Simulation summary

We ran HSE06 ΔSCF on r2SCAN+rVV10 geometries on a surface Zr atom (bonded to 6 O; 0.9 Å below the adsorbate-free surface's top heavy atom) beside reacted EtOH (split into C2H5O (on Zr) and H (on O)) on pristine monoclinic ZrO<sub>2</sub>(001) (surface concentration Γ = 0.93 nm⁻²) (remark: its lab check passed, but had no case like this; the surface is metastable, as it has a lower form; other products may be lower; less sure for a transition metal in a compound) and found that its core-level Zr 3d5/2 binding-energy shift (relative to the substrate's own line) is 0.11 eV.